DFT results

Compound	Space group	Case	Functional	Remark	Result
beta-trisilicon tetranitride	-	substitutional Ca impurity at the Si site, defect charge of -2	DFT (PBEsol)	its small supercell probably lowers the symmetry	distance between Ca and its 2 nearest N neighbours 2.11 Å; Ca–N stretching force constant for the 2 nearest N neighbors 11.6 eV/Å²; interatomic distance r(Ca–N) to the 3rd through 4th closest N atoms 2.13 Å; spring constant for stretching between calcium and the 3rd to 4th closest nitrogen atoms 10.4 eV/Å²
wurtzite gallium mononitride	P6$_3$mc, #186	substitutional Ca impurity at the Ga site, defect charge of -1	hybrid DFT (HSE06)	-	distance between Ca and its 3 nearest N neighbours 2.19 Å; Ca–N stretching force constant for the 3 nearest N neighbors 8.7 eV/Å²; Ca–N distance (4th nearest N atom) 2.23 Å; Ca–N stretching force constant for the 4th nearest N atom 7.3 eV/Å²